[HSE06] monoclinic hafnia, C_{O} center, O site in a shell of 4 Hf, mean radius 2.20 Å, charge states +1 and 0 with net moments of 1 μB and 0 μB respectively, the +1 state being metastable (remark: one charge is never the lowest (negative U); such energies were too low in their lab check): vertical transition energy for radiative electron capture, initial charge state +1 = 1.68 eV, vertical absorption energy for exciting an electron from the defect at charge 0 to the conduction band = 4.09 eV